{"formula": "Be2YN2Cl", "sg": "P-6m2", "xc": "PW91", "remark": "doubtful", "directional harmonic mean hole mass ⟨1/m_h*⟩⁻¹ [m_e]": 1.218}
{"formula": "ordered K0.5Na0.5Fe2As2", "sg": "Cmmm", "case": "no spin", "xc": "DFT-PBE", "density of electronic states g(E) within roughly 0.2 eV on either side of the Fermi level [states/eV per atom]": 1.082, "relative energy vs. the run started from ferromagnetic order [meV per Fe atom]": 41.00}
{"formula": "Te4 Ti3", "sg": "C2/m", "case": "+1% biaxial strain in the (001) plane", "xc": "DFT-PBE", "cell volume per atom [A^3/atom]": 24.6}
{"formula": "Al1 As5 Ga6 P2", "sg": "R3m", "xc": "DFT (LDA)", "conduction-band effective mass [m_e]": 0.06}
{"formula": "Ba1 Bi2 Mg2", "sg": "P-3m1", "case": "+3% biaxial strain in the (0001) plane", "xc": "GW (G₀W₀@PBE)", "calculated E_g (direct) [eV]": 0.696}
{"formula": "ordered Cd0.75Hg0.25S0.5Se0.5", "sg": "Pmm2", "case": "+0.75% biaxial strain in the (100) plane", "xc": "DFT-PBEsol", "cell volume per atom [A^3/atom]": 26.7}
{"formula": "NiPtF6", "sg": "R-3", "xc": "DFT (LDA)", "magnetization M [μ_B/atom]": 0.25, "experiment": "saturation moment per atom 0.136 μB (LiSbF6 type, 4.2 K, magnetization vs 1/H)"}
{"formula": "Al1 Ga1 N1 P1", "sg": "P3m1", "case": "-3% biaxial strain in the (0001) plane, other dimensions held", "xc": "PET-OMat-S+D3(BJ) (machine-learned potential)", "remark": "without LO-TO splitting", "ω_max(Γ) [cm-1]": 706}
{"formula": "Na1 Nb1 O3", "sg": "R3m", "xc": "DFT-PBEsol", "⟨ε_∞⟩": 5.188}
{"formula": "Br2 Ca2 Cu1 O2", "case": "two-dimensional structure", "xc": "DFT (r2SCAN)", "softest optical mode frequency at q = 0 (negative if unstable) [cm-1]": 57.11}
{"formula": "Li1 Te2 V1", "sg": "R-3m", "xc": "PET-OMat-S (machine-learned potential)", "single-crystal elastic constant C44 [GPa]": 14.07, "Poisson's ratio (Voigt–Reuss–Hill average)": 0.320, "longitudinal sound speed in the polycrystalline material [km s⁻¹]": 3.043, "isotropic aggregate V_S [km s⁻¹]": 1.565, "Θ_D (elastic) [K]": 181.8}
{"formula": "C4 Cr1 Ta1 V2", "sg": "C2/m", "case": "on the lattice of V2TaMoC4", "xc": "DFT (r2SCAN)", "magnetization M [μ_B/atom]": 0.17}
{"formula": "Fe1 Ga2 Hf6", "sg": "P-62m", "xc": "DFT (r2SCAN)", "density of electronic states g(E) within roughly 0.2 eV on either side of the Fermi level [states/eV per atom]": 0.964}
{"formula": "cubic CaF2", "xc": "revPBE", "conduction-band effective mass [m_e]": 0.56}
{"formula": "ordered Ta0.5Nb0.5As0.5P0.5", "sg": "Imm2", "case": "at 2.5 GPa", "xc": "DFT-PBE", "a-axis length [angstrom]": 3.376, "lattice constant b [angstrom]": 3.407, "lattice constant c [angstrom]": 11.54, "theoretical density [g cm⁻³]": 9.501, "average nearest-neighbor distance [angstrom]": 2.552, "minimum first-shell distance around P [angstrom]": 2.522}
{"formula": "Ga4P3N", "sg": "P-43m", "xc": "PET-OMAD-S (machine-learned potential)", "ΔH_f [eV per atom]": -0.32}